Calculated properties

At the DFT-r2SCAN level, Nb2RuB6 in P6/mmm shows a formation enthalpy of -0.5 eV per atom.